Calculated properties

Within RPBE//rev-vdW-DF2, the dissociation step Mo(NH$_3$)(PF$_3$)$_4$(ad) → Mo(NH$_3$)(PF$_3$)$_3$(ad) + PF$_3$(ad) on β-Mo$_2$N(001) with mixed Mo/N termination (remark: only an estimate, as no saddle converged) is found to have an activation barrier from the adsorbed reactant of 0.62 eV.

Phosphorus substituting for selenium in cubic ZnSe (total magnetic moment 1 μB for q = 0 and 0 μB for q = -1) was studied in DD-r2SCAN (remark: from an extrapolated curve; such barriers missed their lab check, and real ones can be far lower), where its classical capture barrier from the configuration-coordinate curves (hole capture at charge -1) equals 0.11 eV and its Marcus capture barrier (hole capture at charge -1) equals 0.02 eV.

Rhodium substituting for zirconium in monoclinic ZrO$_2$ in P2$_1$/c, no. 14 (charge 0, spin 1/2, about C1 symmetry, nucleus: O with 1 Rh at 2.07 Å and 3 Zr at 2.17 to 2.29 Å, 2.07 Å from the atom with the most spin) was studied in DD-PBE0 on HSE06 geometries, where its isotropic ¹⁷O hyperfine coupling a equals 0.23 MHz, its axial ¹⁷O hyperfine coupling b (A∥ = a + 2b) equals -3.09 MHz, its quadrupole coupling eQVzz/h of ¹⁷O equals -4.36 MHz and its net spin on the atom (in its Voronoi cell) equals 0.012 electrons.

A defect pair of silicon substituting for gallium and cadmium substituting for gallium in α-GaN (charge 0, atom: Cd with 4 N at 2.17 to 2.23 Å, part of the defect) was studied in r2SCAN ΔSCF (remark: such values missed their lab check, which had only other elements), where its core-level Cd 3d binding-energy shift (relative to Cd on Ga's site at charge -1) equals 0.51 eV, its initial-state part of the Cd 3d shift (relative to Cd on Ga's site at charge -1) equals 0.50 eV and its final-state (screening) part of the Cd 3d shift (relative to Cd on Ga's site at charge -1) equals 0.01 eV.